DFT results

SrHfO3 in the perovskite structure with 1 In and 1 F substituting for Hf and O, respectively, per 8 f.u. (lowest-energy configuration found, zero stress, space group P1, pseudocubic axes with a ≤ b ≤ c) was studied in DFT-LDA (remark: the same calculation in PBEsol on the r2SCAN+rVV10 structure missed its lab check), where its optical permittivity along a equals 4.37, its optical permittivity along b equals 4.37 and its optical permittivity along c equals 4.28.

rock-salt MgO with 1 Sc in place of Mg and 1 N in place of O in a 16 f.u. cell (stress-free I4mm structure, most stable ordering found, pseudocubic frame with a ≤ b ≤ c) was studied in PBEsol on r2SCAN+rVV10 geometries (remark: this method missed its lab check), where its optical permittivity along a equals 3.38, its optical permittivity along b equals 3.38 and its optical permittivity along c equals 3.50.

Within PBEsol on r2SCAN+rVV10 geometries, perovskite BaTiO3 with 2 N for O and 1 O vacancy in 8 formula units (lowest arrangement found, stress-free, space group P1, pseudocubic axes a ≤ b ≤ c) (remark: this method missed its lab check) is found to have an optical permittivity along a of 6.24, an optical permittivity along b of 6.16 and an optical permittivity along c of 5.95.

potassium- and Nb-codoped perovskite BaTiO3 (1 K for Ba, 1 Nb for Ti, 8 f.u.) (SG Cm, 1 SQS, stress = 0, pseudocubic a ≤ b ≤ c) was studied in PBEsol on r2SCAN+rVV10 geometries (remark: this method missed its lab check), where its optical permittivity along a equals 5.90, its optical permittivity along b equals 5.90 and its optical permittivity along c equals 5.84.

a perovskite SrZrO3 supercell of 8 formula units with 1 Sr replaced by La and another 1 by Li (most stable configuration found, stress-free, Pm symmetry, pseudocubic setting (a ≤ b ≤ c)) was studied in DFT-LDA (remark: the same calculation in PBEsol on the r2SCAN+rVV10 structure missed its lab check), where its optical permittivity along a equals 4.70, its optical permittivity along b equals 4.66 and its optical permittivity along c equals 4.67.

perovskite-phase BaTiO3 with 1 yttrium substituted for titanium and 1 hydrogen interstitial for every 8 formula units (lowest-energy configuration found, zero stress, space group P1, pseudocubic axes with a ≤ b ≤ c) was studied in DFT (PBEsol) (remark: the same calculation in PBEsol on the r2SCAN+rVV10 structure missed its lab check), where its optical permittivity along a equals 5.49, its optical permittivity along b equals 5.34 and its optical permittivity along c equals 5.21.

Within DFT-LDA, a rutile TiO2 supercell (16 formula units) with 1 Sc substituting for Ti and 1 Cl for O (energetically most favorable arrangement found, stress-free monoclinic cell (Cm), referred to ideal rutile axes with a ≤ b) (remark: the same calculation in PBEsol on the r2SCAN+rVV10 structure missed its lab check; the rutile cell can't hold a distortion that may lower it) is found to have an optical permittivity along a of 6.84, an optical permittivity along b of 6.84 and an optical permittivity along c of 8.17.

anatase-phase TiO2 in which 2 In and 1 W replace Ti atoms in a cell of 16 formula units (relaxed to zero stress, lowest-energy configuration sampled, SG C2, axes as in ideal anatase, a ≤ b) was studied in DFT (PBEsol) (remark: the same calculation in PBEsol on the r2SCAN+rVV10 structure missed its lab check), where its optical permittivity along a equals 6.30, its optical permittivity along b equals 6.30 and its optical permittivity along c equals 5.81.